amorphous In-Ga-Zn-O (In:Ga:Zn = 1:4:1), O atom (bonded to 2 Ga and 1 Zn; 3.46 Å from the defect) at an O vacancy (charge 0; the missing O was bonded to 3 Ga; nearest metals Ga at 1.6 Å, Ga at 1.7 Å, Ga at 2.4 Å, Ga at 2.8 Å and Ga at 3.2 Å) / r²SCAN (remark: not checked against measurements; a learned potential made the glass; with the core hole its sign may differ) / initial-state O 1s binding-energy shift (relative to its element's mean in the defect-free film): 0.08 eV / initial-state O 1s binding-energy shift (relative to the same atom without the defect): -0.03 eV
hydroxylated monoclinic ZrO₂(-111) with 4.5 bridging OH nm⁻², reaction [C2H3O2]* + MoCl5 → Cl* + [C2H3O2]MoCl4* at a full inhibitor layer of acetic acid (bound by AcOH + OH* → C2H3O2* + H2O; 4.5 per nm²), less one molecule per cell,, 1.33 nm² cell / HSE06-D3(BJ)//r2SCAN+rVV10 (remark: not checked against measurements; from a constrained structure, not a true saddle; the true top may be higher) / transition-state energy (relative to the separated reactants): -1.15 eV